At the HSE level, a Zn-for-Fe substitution (13-fold site) in epsilon-Fe$_5$Al$_8$ (1 in every 10 substituted) (remark: doubtful) shows a substitution energy of 0.22 eV. According to SevenNet-l3i5 (machine-learned potential), a F-for-O substitution (site 5 of 5) in U$_3$H$_2$O$_{10}$ (space group P$\bar{1}$, triclinic) (1 in every 20 substituted) has a substitution energy of -0.79 eV. At the HSE level, a Sb-for-Bi substitution in Sc$_4$BBi$_2$ (space group I4/mmm, tetragonal) (1 in every 10 substituted) shows a substitution energy of -0.49 eV. At the GGA-PBEsol level, a Tl-for-In substitution in TiAl3-type Pd$_3$In (space group I4/mmm, tetragonal) (1 in every 8 substituted) shows a substitution energy of 0.95 eV.